Calculated properties

GeHfO3 (R3m) | DFT-r2SCAN | lattice constant a: 5.780 Å | lattice constant c: 7.294 Å
In2PdSn4Sr2 (I4/mmm) | DFT-r2SCAN | lattice constant a: 7.076 Å | lattice constant c: 9.828 Å | density: 6.655 g/cm³ | mean distance to the nearest neighbour: 2.909 Å | shortest distance between two atoms: 2.735 Å